Calculated properties

Ti2MnFe (Fm-3m), (110) surface, 8.3 Å film; DFT-PBEsol; density of states within about 0.2 eV of the Fermi level: 1.024 states/eV per atom; spin polarisation near the Fermi level: -32.34 %; largest spin moment on one atom: 2.098 μB